Calculated properties

compound  system  functional  remark  Bader atomic charge q(Hf) in the electronic ground state [e]  Hf Bader charge (core-hole state, incl. hole charge) [e]
HfO2(-111) (monoclinic, hydroxylated, 2.3 terminal OH nm⁻² + 2.3 bridging OH nm⁻²)  surface Hf atom (bonded to 6 O, and to N of the adsorbate; 1.8 Å below the adsorbate-free surface's top heavy atom; one of 2 alike) beside reacted Sn(NMe2)4 (turned into C8H25N4Sn (with H from the slab, on Hf and O)), coverage 0.76 per nm²  r²SCAN on r²SCAN+rVV10 geometries  other products may be lower  2.64  2.76